Simulation summary

formula & symmetry & system & theory & remark & result \\
\hline
surface obtained by adding 15.2 N atoms per nm² to bare Mo(100) & - & recoil ejection of N from the surface, single trajectory, topmost N bonded to 3 Mo atoms of the slab and given 8.299 eV of kinetic energy along the outward normal, 0.79 nm² supercell, T = 0 K & r²SCAN molecular dynamics & - & magnetic moment within the N's atomic spheres (at 5.23 fs) 0.00 μB; magnetic moment within the N's atomic spheres (at 11.76 fs) 0.00 μB; magnetic moment within the N's atomic spheres (at 21.47 fs) 1.39 μB; magnetic moment within the N's atomic spheres (at 32.94 fs) 1.65 μB; magnetic moment within the N's atomic spheres (at 52.46 fs) 1.81 μB \\
α-quartz GeO$_{2}$ & - & substitutional cerium on the germanium site & DD-RSH-CAM & - & distance from the Ce atom to its nearest neighbour, O (charge +2) 1.95 Å; displacement of the Ce atom from the lattice site (charge +2) 1.51 Å; distance from the Ce atom to its nearest neighbour, O (charge +1) 1.99 Å; displacement of the Ce atom from the lattice site (charge +1) 1.17 Å; distance from the Ce atom to its nearest neighbour, O (charge 0) 2.05 Å; displacement of the Ce atom from the lattice site (charge 0) 0.23 Å \\
Ge(001)-(2×1):H & - & reaction H* + H* → H2(g) (recombinative desorption) at neighbouring atoms of two dimers in one row (Ge-H and Sn-H), 2.56 nm² simulation cell & HSE06-D3(BJ)//r²SCAN+rVV10 & not checked against measurements & reaction energy (to the separated products) 1.25 eV; reaction energy (to the adsorbed products, before desorption) 1.15 eV; desorption energy of the gaseous product 0.10 eV \\
c-BN:Be (F-43m) with Be_B on 6.25% of B sites, 5.3×10²¹ cm⁻³ & - & regularly spaced neutral dopants, constrained to the pristine r2SCAN cell, no SO coupling & HSE06 on r²SCAN geometries & this method missed its lab check & calculated change in the band gap on doping (between the host-like band edges) -0.151 eV \\
HfZrO4 & Pc & F on O's site next to Ta on Hf's site, polar orthorhombic phase, Hf and Zr in alternate (001) planes, charge -1, spin 1/2, on the O site with 2 Hf and 2 Zr at a mean 2.19 Å, about C1 symmetry, nucleus: O with 1 Hf at 2.09 Å, 1 Ta at 2.09 Å and 1 Zr at 2.13 Å, 2.09 Å from the atom with the most spin & DD-PBE0 on HSE06 geometries & this charge is never the stable one & isotropic ¹⁷O hyperfine coupling a -9.48 MHz; axial ¹⁷O hyperfine coupling b (A∥ = a + 2b) -5.90 MHz; quadrupole coupling eQVzz/h of ¹⁷O 2.51 MHz; net spin on the atom (in its Voronoi cell) 0.067 electrons \\
Si(110) surface with each topmost Si atom bonded to one H atom & - & etch step (*Si)Si(OH)3 + H2O2(g) → *Si(OH) + Si(OH)4(g) (H2O2 breaking the last Si-Si back bond; once the site has reacted with 2 H2O), lateral cell size: 1.25 nm² & HSE06-D3(BJ)//r²SCAN+rVV10 with a ωB97M-V cluster correction & r2SCAN+rVV10 missed its lab check on barriers; a lower path may exist & activation barrier (from the adsorbed state) 1.34 eV; transition-state energy (relative to the separated reactants) 0.83 eV \\
gaseous GaCl2(hmds) & - & name: (bis(trimethylsilyl)amido)dichlorogallium & B2GP-PLYP-D3(BJ)//ωB97X-D3(BJ) & not checked against measurements & adiabatic ionization energy 8.49 eV; adiabatic electron affinity 1.38 eV; anion vertical detachment energy 2.84 eV \\
near-interface V_O–F defect in the SiO$_{2}$/GaN(1$\bar{1}$00) stack & - & 0.7 Å into the a-SiO$_{2}$ from interface 1 & HSE06 & one site in one model; not checked against measurements & binding energy (positive if bound) relative to interstitial F 3.2 Å into the amorphous SiO2 (Fermi level at the VBM of GaN) 5.31 eV; binding energy (positive if bound) relative to interstitial F 3.2 Å into the amorphous SiO2 (Fermi level at mid-gap of GaN) 3.62 eV; binding energy (positive if bound) relative to interstitial F 3.2 Å into the amorphous SiO2 (Fermi level at the CBM of GaN) 0.41 eV \\
InSb & F$\bar{4}$3m, no. 216 & under (111)[11$\bar{2}$] shear, all other stress components relaxed & r2SCAN & - & strain normal to the plane (at 1.4% shear strain) 0.0 %; strain normal to the plane (at 3.5% shear strain) 0.0 %; strain normal to the plane (at 7% shear strain) 0.0 %; strain normal to the plane (at 10.5% shear strain) 0.0 %; strain normal to the plane (at 14% shear strain) 0.0 %; strain normal to the plane (at 17.5% shear strain) 0.0 % \\
clean ($\bar{1}$11) face of ZrO$_{2}$ in the monoclinic phase & - & C atom (in C4H9S; bonded to 2 H and 2 C; 2.5 Å above the adsorbate-free surface's top heavy atom) of reacted BuSH (split into C4H9S (on Zr) and H (on O)), 0.75 nm⁻² coverage & PBEsol ΔSCF on r²SCAN+rVV10 geometries & its lab check passed, but had no case like this; other products may be lower & core-level C 1s binding energy (from the vacuum level of the adsorbate-free surface, calibrated to one measured line) 289.86 eV \\
amorphous In-Ga-Zn oxide (In:Ga:Zn = 1:3:6) & - & Ga atom (bonded to 4 O at 1.82 to 1.86 Å) (the lower in coupling of 2 such), defect-free, quenched sample 7 & r2SCAN & such values missed their lab check; a learned potential made the glass & quadrupole coupling C_Q of ⁷¹Ga 10.8 MHz; field-gradient asymmetry η 0.67 \\
ZnO & - & sulfur–vacancy defect pair (S$_{\mathrm{O}}$–Vac$_{\mathrm{Zn}}$), charge -1, spin 1/2, about Cs symmetry, nucleus: Zn with 3 O at 1.95 to 1.96 Å and 1 S at 2.30 Å, 2.3 Å from the atom with the most spin, mean of 2 alike & HSE06 & this charge is never the stable one; the isotropic part lacks core polarization & isotropic ⁶⁷Zn hyperfine coupling a -7.44 MHz; axial ⁶⁷Zn hyperfine coupling b (A∥ = a + 2b) 2.23 MHz \\
amorphous GaZnO_x (Ga/Zn = 1/5) & - & O atom (neighbours Ga at 1.92 Å (which has 5 O), Zn at 1.95 Å (4 O), Zn at 2.02 Å (4 O), Zn at 2.15 Å (5 O)), pristine structure from quench run 1, 1 eV line broadening, absolute energy scale set by the measured peak of ZnO & r²SCAN with a full core hole & such values missed their lab check; a learned potential made the glass & onset of the O K-edge absorption (where the cross-section reaches 0.25 Mb) 532.40 eV; centroid of the O K-edge absorption (over 528 to 548 eV) 538.48 eV; peak energy of the O K-edge absorption (1st of 2 peaks) 535.3 eV; peak energy of the O K-edge absorption (2nd of 2 peaks) 540.9 eV \\
HCOOH(ads) → HCOO(ads) + H(ads) on Ru(0001) with 2.9 nm⁻² of preadsorbed trimethylenemethane & - & 1.02 nm² cell, tmm: trimethylenemethane & optB88-vdW//rev-vdW-DF2 & the same calculation in rev-vdW-DF2 missed its lab check on clean surfaces' barriers; the barrier may be too high, as the path starts above the reactants' lowest state & activation barrier from the adsorbed reactant 0.45 eV; reverse activation barrier from the separately adsorbed products 1.40 eV; energy of the transition state less that on the clean surface, both relative to the gas 0.50 eV \\
perovskite-phase KNbO$_{3}$ & - & coherently strained (111) film, biaxial ε$_{∥}$ = 0%, R3m symmetry, referred to pseudocubic axes with c ≥ b ≥ a & LDA & the same calculation in PBEsol on the r2SCAN+rVV10 structure missed its lab check; functionals give different space groups & optical permittivity along a 5.87; optical permittivity along b 5.84; optical permittivity along c 5.84 \\
aqueous cleavage of the Si-H bond of SiH(CH3)2-H (a cluster model of hydrogen-rich SiC or SiCO) by water & - & in neat water with 3 additional explicit waters, direct route without adduct formation & ωB97M-V/SMD//B3LYP-D4 & this method missed its lab check; the change with temperature is unreliable & Gibbs energy barrier at 80 °C (largest rise from the reactants or any minimum reached first) 158.6 kJ/mol; log10 of the Eyring rate per bond in s⁻¹ (80 °C, in pure water) -10.6; Gibbs energy barrier at 160 °C (largest rise from the reactants or any minimum reached first) 172.1 kJ/mol; log10 of the Eyring rate per bond in s⁻¹ (160 °C, in pure water) -7.8 \\
TiSi & Pnma, no. 62 & freestanding 1.95-nm-thick (100)-oriented thin film, [001] transport at 300 K, 24 atomic layers, two Ti-terminated surfaces with an as-cut outer Ti–Si interlayer distance of 0.86 Å & PBEsol on rescaled r²SCAN geometries & not checked against measurements; very sensitive to the Fermi level & ballistic conductance per width (Fermi level shifted by -0.2 eV) 7.99 G₀/nm; ballistic conductance per width (Fermi level shifted by -0.1 eV) 5.96 G₀/nm; ballistic conductance per width (Fermi level shifted by +0.1 eV) 7.72 G₀/nm; ballistic conductance per width (Fermi level shifted by +0.2 eV) 7.55 G₀/nm \\
dissociation of adsorbed HCOOH into adsorbed HCOO and H on F-precovered Ir(211) (12.8 F atoms per nm²) & - & periodic surface cell of 1.09 square nanometres & harmonic transition-state theory on rev-vdW-DF2 & this method missed its lab check on clean surfaces' barriers; the barrier may be too high, as the path starts above the reactants' lowest state; the layer rearranges into a higher form than its reference, and a lower one may exist & log10 of the forward rate constant in s⁻¹ (200 °C) -5.9; log10 of the forward rate constant in s⁻¹ (300 °C) -2.7; log10 of the forward rate constant in s⁻¹ (400 °C) -0.3; log10 of the backward rate constant in s⁻¹ (300 °C, per site at unit coverages) 3.8; log10 of the reaction probability per collision from the gas (300 °C, if the layer doesn't block it) -10.3 \\
rhombohedral LaAlO$_{3}$ & R$\bar{3}$c, no. 167 & substitutional palladium on the lanthanum site & DD-RSH-CAM & - & highest stable charge 1 e; lowest stable charge -3 e \\
α-Al$_{2}$O$_{3}$ & R$\bar{3}$c, no. 167 & zinc–zinc defect pair (Zn$_{\mathrm{Al}}$–Zn$_{\mathrm{Al}}$), charge 0, spin 1, about Ci symmetry, nucleus: O with 2 Al at 1.85 to 1.94 Å and 2 Zn at 1.98 to 2.16 Å, with the most spin, mean of 2 alike & r²SCAN on HSE06 geometries & HSE06, which gave the structure, may spread the hole too far; in a test radical the isotropic part was over 25% off the all-electron value & isotropic ¹⁷O hyperfine coupling a -27.0 MHz; axial ¹⁷O hyperfine coupling b (A∥ = a + 2b) -34.5 MHz \\
interstitial Co atom in organosilicate glass (SiCOH) with one methyl per three Si atoms & - & +1 charge state, average over supercells & r²SCAN+rVV10 on r²SCAN geometries & not checked against measurements; the glass is a bond-switching model & barrier to migrate 10 Å from its lowest site 0.75 eV \\
zircon-type HfSiO$_{4}$ & - & substitutional scandium on the hafnium site, μ$_{tot}$(q = 0) = 1 μB, μ$_{tot}$(q = -1) = 0 μB & DD-r²SCAN & the same atoms are lower as another defect; such values missed their lab check & effective phonon energy (charge 0, along the 0/-1 configuration coordinate) 33 meV; relaxation energy (charge -1, from the geometry of charge 0) 1.61 eV; Huang Rhys factor (charge -1, from the geometry of charge 0) 39; effective phonon energy (charge -1, along the 0/-1 configuration coordinate) 37 meV; emission width at 0 K (electron capture at charge 0) 0.65 eV \\
wurtzite AlN with Mg on 8.33% of the cation sites and Hf on 8.33% of the cation sites & - & (0001) film at -2% biaxial strain, one quasi-random Al40Mg4Hf4N48 cell, lowest unconstrained path found for polarization reversal in 48 formula units & LDA & not checked against measurements & switching barrier 95.8 meV per formula unit \\
P21/c Hf$_{0.5}$Zr$_{0.5}$O$_{2}$ with 6.25% of the cations replaced by Y and 3.12% by W & - & zero stress, one Zr$_{15}$Hf$_{14}$Y$_{2}$WO$_{64}$ special quasirandom structure (SQS) & HSE06 & not checked against measurements & shortest edge of the pseudocubic cell 5.153 Å; middle edge of the pseudocubic cell 5.193 Å; longest edge of the pseudocubic cell 5.329 Å \\
amorphous In-Zn oxide (In:Zn = 1:5) & - & Zn atom (bonded to 4 O; 3.86 Å from the defect) at an O vacancy (charge 0; the missing O was bonded to 1 In and 3 Zn; nearest metals Zn at 1.7 Å, Zn at 1.9 Å, Zn at 2.0 Å, In at 2.6 Å and Zn at 3.1 Å) & r2SCAN & such values missed their lab check; a learned potential made the glass; it may ionize in a larger cell & quadrupole coupling C_Q of ⁶⁷Zn -36.3 MHz; field-gradient asymmetry η 0.66 \\
amorphous Ga2O3 & - & O atom (bonded to 3 Ga; 3.42 Å from the defect) at interstitial H (charge +1; as a hydroxyl; nearest metals Ga at 2.5 Å, Ga at 2.5 Å, Ga at 2.6 Å, Ga at 2.8 Å and Ga at 2.8 Å) & HSE06 on r²SCAN geometries & such values missed their lab check; a learned potential made the glass; the sign means little, as η is near 1 & quadrupole coupling C_Q of ¹⁷O -4.96 MHz \\
RhAl & Pm-3m & Cu on Al's site & r2SCAN & - & Bader charge of Cu 0.14 e; magnetic moment of Cu 0 μB; relaxation volume -1.6 Å³; shortest Cu-Rh distance 2.61 Å; shortest Cu-Al distance 2.94 Å \\
amorphous mixed oxide of indium, gallium and zinc in the atomic proportions 1:4:1 & - & O atom (bonded to 2 Ga and 1 Zn at 1.86 to 1.89 Å), no defects, quench #5 & HSE06 on r²SCAN geometries & such values missed their lab check; a learned potential made the glass & quadrupole coupling C_Q of ¹⁷O 5.10 MHz \\
V_O–Se complex near the a-Al$_{2}$O$_{3}$/a-InGaZnO$_{4}$ interface & - & 0.2 Å into the a-InGaZnO$_{4}$ from interface 1 & r2SCAN & one site in one model; a metastable level in HSE06; the glass itself may hold the carrier; includes a wider rearrangement of the stack; the same calculation in HSE06 missed its lab check & transition level above valence band of amorphous InGaZnO4 (+1/0) 1.08 eV \\
amorphous mixed oxide of indium, gallium and zinc in the atomic proportions 2:1:3 & - & O atom (bonded to 2 In and 1 Ga; 2.47 Å from the defect) at an O vacancy holding two H (charge 0; as two H on metals; the missing O was bonded to 3 In and 1 Zn; nearest metals In at 2.0 Å, Zn at 2.3 Å, In at 2.5 Å, In at 2.5 Å and Zn at 2.6 Å) & r2SCAN & not checked against measurements; a learned potential made the glass; with the core hole its sign may differ & initial-state O 1s binding-energy shift (relative to its element's mean in the defect-free film) 0.06 eV; initial-state O 1s binding-energy shift (relative to the same atom without the defect) 0.01 eV \\
aqueous SiF$_{3}$-OSiH$_{3}$ + H$_{3}$PO$_{4}$ reaction (Si–O cleavage, SiO$_{2}$ cluster model) & - & microsolvated by 3 extra waters, 1 mol/L etchant, associative route & DLPNO-CCSD(T)/CBS//B3LYP-D4 plus ωB97M-V/SMD solvation & this method missed its lab check & Gibbs energy of the first intermediate relative to the separated reactants (adduct, 25 °C) 25.6 kJ/mol \\
a bilayer of HfSSe (S-Hf-Se from the bottom) on HfSSe (Se-Hf-S from the bottom) midway between AcB CbA and AcB AcB stacking & - & sites lettered from the bottom, anions in capitals & HSE06-D3(BJ) on r²SCAN+rVV10 geometries & not checked against measurements; sensitive to the layer spacing, which this method didn't relax & energy relative to AcB CbA stacking 4.81 meV per unit cell \\